Calculated properties

DFT-PBEsol gives HfTiSn2C4 (P3m1) an electron effective mass of 0.50 m_e.
DFT-PBEsol predicts that orthorhombic TaBa2KO5 (#71) (remark: doubtful) has an electron effective mass of 0.65 m_e.
DFT-r2SCAN predicts that monoclinic ScLaO3 (#11) has an electron effective mass of 0.78 m_e.
rev-vdW-DF2 predicts that orthorhombic MgSrBaSb2 (#36) has an electron effective mass of 0.29 m_e.
DFT-r2SCAN predicts that monoclinic Ti2LaKO6 (#12) (remark: doubtful) has an electron effective mass of 1.64 m_e.
DFT-PBEsol predicts that tetragonal BiNbO5 (#85) (remark: doubtful: the gap is so narrow that the bands may be inverted) has an electron effective mass of 0.42 m_e.
DFT-PBEsol predicts that Ca2ThTe3S (Amm2) has an electron effective mass of 0.48 m_e.
DFT-PBEsol gives tetragonal In2ZnSe4 (#111) an electron effective mass of 0.11 m_e.